We ran DFT-PBEsol on In2Ga3AlN6 (P3m1) and found that its elastic stiffness c13 is 88.91 GPa, its elastic stiffness c33 is 352.7 GPa, its elastic stiffness c44 is 66.05 GPa, its Hill-averaged Poisson ratio is 0.292, its empirically predicted hardness H_V is 12.10 GPa and its longitudinal wave velocity of the polycrystalline aggregate is 6.709 km s⁻¹. When PbSiGe₂ (R3m, No. 160) is calculated with DFT-PBE, the elastic stiffness c13 is 27.62 GPa, the elastic stiffness c33 is 91.64 GPa, the elastic stiffness c44 is 25.61 GPa, the Hill-averaged Poisson ratio is 0.268, the longitudinal wave velocity of the polycrystalline aggregate is 3.804 km s⁻¹ and the S-wave velocity of the polycrystalline material is 2.143 km s⁻¹. We ran DFT-PBE on Sc₂InAlO₆ (R3, No. 146) and found that its elastic stiffness c13 is 107.0 GPa, its elastic stiffness c33 is 256.6 GPa, its elastic stiffness c44 is 74.72 GPa, its Hill-averaged Poisson ratio is 0.307, its longitudinal wave velocity of the polycrystalline aggregate is 7.656 km s⁻¹ and its S-wave velocity of the polycrystalline material is 4.040 km s⁻¹. When Al4P3As (R3m) is calculated with DFT-PBEsol, the elastic stiffness c13 is 44.50 GPa, the elastic stiffness c33 is 159.9 GPa and the elastic stiffness c44 is 38.79 GPa.